crystal & space group & method & result \\
\hline
Ca2Ni3RuAs4 & P-4m2 & DFT (r2SCAN) & nearest-neighbour Ni–As distance 2.35 Å; nearest-neighbour Ru–As distance 2.45 Å; nearest-neighbour Ca–As distance 3.12 Å \\
orthorhombic titanium vanadium boride Ti$_2$VB$_4$ & Immm, #71 & DFT (r2SCAN) & Ti 3d contribution to N(E$_F$) in states per eV per Ti atom 0.63; V 3d contribution to N(E$_F$) in states per eV per V atom 0.90; B 2p contribution to N(E$_F$) in states per eV per B atom 0.061 \\
orthorhombic Mg$_8$In$_2$Ga$_3$ intermetallic & Cmmm, #65 & DFT (r2SCAN) & DOS at E$_F$ 0.39 per eV per atom \\
CuSeO4 & P-1 & hybrid DFT (HSE06) & theoretical band gap 4.07 eV \\